DFT results

- Ca3PBrCl2 (space group P4/mmm, #123): r²SCANh atomic volume 27 Å3/atom
- AuCu5P (space group P4/mmm, #123): DFT (LDA) E_form 0.0 eV/atom